Computed values

## gas-phase oxidative addition Ru(C2H5)Cp(CO) + SiH2Cl2 → Ru(SiH2Cl)(C2H5)CpCl(CO)
transition-state theory with Eckart tunneling on ωB97M-V//ωB97X-D3(BJ) results
remark: this method missed its lab check on rates; part of the path wasn't followed, so the barrier may be higher; may be far slower at low pressure
log10(k∞/k_coll) at 100 °C: -8.7
log10(k∞/k_coll) at 200 °C: -8.2
log10(k∞/k_coll) at 300 °C: -7.8
log10(k∞/k_coll) at 400 °C: -7.6

## the gas-phase protolysis Ir(C2H4)2Cp + HCOOH → Ir(C2H4)2(HCOO) + CpH
transition-state theory with Eckart tunneling on ωB97M-V//ωB97X-D3(BJ) results
remark: this method missed its lab check on rates
log10(k∞/k_coll) at 100 °C: -22.9
log10(k∞/k_coll) at 200 °C: -19.4
log10(k∞/k_coll) at 300 °C: -17.1
log10(k∞/k_coll) at 400 °C: -15.4

## gas-phase protolysis Al(CH3CH(CH3)O)(CH3)2 + HCl → Al(CH3CH(CH3)O)(CH3)Cl + CH4
transition-state theory with Eckart tunneling on ωB97M-V//ωB97X-D3(BJ) results
remark: this method missed its lab check on rates
log10(k∞/k_coll) at 100 °C: -6.3
log10(k∞/k_coll) at 200 °C: -6.0
log10(k∞/k_coll) at 300 °C: -5.7
log10(k∞/k_coll) at 400 °C: -5.6

## protolysis reaction TiI4(g) + CH3CH(CH3)OH(g) → Ti(CH3CH(CH3)O)I3(g) + HI(g)
transition-state theory with Eckart tunneling on ωB97M-V//ωB97X-D3(BJ) results
remark: this method missed its lab check on rates
log10(k∞/k_coll) at 100 °C: -6.9
log10(k∞/k_coll) at 200 °C: -6.7
log10(k∞/k_coll) at 300 °C: -6.5
log10(k∞/k_coll) at 400 °C: -6.3